* LiAsSe2 [No. 12]: PET-OMAD-S (machine-learned potential) ΔEf -0.55 eV atom⁻¹